Formula  Symmetry  System  Functional  Remark  Result
AgZn3InS5  P1  Se_S (site 2 of 10), 1 in 20  LDA  -  calculated widest gap in the density of states around EF 1.136 eV; calculated ε(lowest unoccupied) − ε(highest occupied) 1.136 eV
In2Ga5P2As5  Cm  neutral V_Ga (site 5 of 5), 42-atom cell, from the pure elements  PBEsol+D3  doubtful: it includes the strain energy of another functional's geometry  defect formation enthalpy ΔHf 3.37 eV
BaMnFeAs2  I-4m2  (100) facet, 7.9 Å film  WC  -  near-Fermi-level density of states (DOS, window half-width ≈ 0.2 eV) 0.967 states/eV per atom; largest single-site spin moment (m_max) 3.724 μB
ordered YAs0.75Sb0.25  Cmmm  -  HSE  -  near-Fermi-level density of states (DOS, window half-width ≈ 0.4 eV) 0.073 states/eV per atom